{"formula": "3.9 HF nm⁻² on initially bare Si(111) with the (2×2) adatom–rest-atom reconstruction", "case": "1.53 nm² cell", "xc": "r2SCAN+rVV10", "remark": "a rebuilt layer, which a real surface needn't reach", "number of back bonds broken in the simulation cell": 6}
{"formula": "H/Rh(100) with 7.0 H atoms nm⁻² adsorbed on the originally clean surface", "case": "1.15 nm² cell", "xc": "r2SCAN+rVV10", "remark": "its electronic state is in doubt", "number of back bonds broken in the simulation cell": 0}